Computed values

Ga7P6Sb (R3m), neutral P vacancy (site 4 of 6), 42-atom cell; r2SCAN; mean radial displacement of the defect's first coordination shell (positive outward) -0.211 Å; largest atomic shift in the host crystal 0.426 Å
MgCu5 (F-43m, no. 216), neutral Mg antisite on the Cu site (6-fold site), 48-atom cell; r2SCAN; mean radial displacement of the defect's first coordination shell (positive outward) 0.052 Å; largest atomic shift in the host crystal 0.103 Å
InGaSe3 (C2/m, no. 12), neutral vacant Se site (4-fold site), 30-atom cell; r²SCAN+D3(BJ); mean radial displacement of the defect's first coordination shell (positive outward) 0.001 Å; largest atomic shift in the host crystal 1.128 Å
Ag4Zn3 (Cmmm, no. 65), neutral vacant Ag site (15-fold site), 28-atom cell; r2SCAN; mean radial displacement of the defect's first coordination shell (positive outward) -0.025 Å; largest atomic shift in the host crystal 0.410 Å
Sc2FePt (Fm-3m, no. 225), neutral vacant Fe site, 32-atom cell; r2SCAN; mean radial displacement of the defect's first coordination shell (positive outward) -0.001 Å; largest atomic shift in the host crystal 0.012 Å
Fe2CoNi5 (Pbam, no. 55), neutral vacant Ni site (site 3 of 3), 32-atom cell; r2SCAN; mean radial displacement of the defect's first coordination shell (positive outward) -0.023 Å; largest atomic shift in the host crystal 0.070 Å
Ga4P3As (Pm, no. 6), neutral vacant P site (site 2 of 6), 32-atom cell; r2SCAN; mean radial displacement of the defect's first coordination shell (positive outward) -0.115 Å; largest atomic shift in the host crystal 0.448 Å
In2Ga3PAs4 (Cm, no. 8), neutral vacant Ga site (next to 2 As and 2 P), 30-atom cell; r2SCAN; mean radial displacement of the defect's first coordination shell (positive outward) -0.178 Å; largest atomic shift in the host crystal 0.519 Å
Co3Cu (P4/mmm, no. 123), neutral vacant Cu site, 32-atom cell; PBEsol; mean radial displacement of the defect's first coordination shell (positive outward) -0.033 Å; largest atomic shift in the host crystal 0.058 Å
WMo3S4Se4 (P-6m2, no. 187), neutral S antisite on the Se site (next to 3 Mo), 36-atom cell; r²SCAN+D3(BJ); mean radial displacement of the defect's first coordination shell (positive outward) -0.035 Å; largest atomic shift in the host crystal 0.036 Å
Cd5Zn3Se8 (Cm, no. 8), neutral Cd antisite on the Zn site (site 1 of 3), 32-atom cell; r2SCAN; mean radial displacement of the defect's first coordination shell (positive outward) 0.139 Å; largest atomic shift in the host crystal 0.178 Å
CaTaNO2 (I4/mcm, no. 140), neutral Ca antisite on the Ta site, 40-atom cell; r2SCAN; mean radial displacement of the defect's first coordination shell (positive outward) 0.160 Å; largest atomic shift in the host crystal 0.182 Å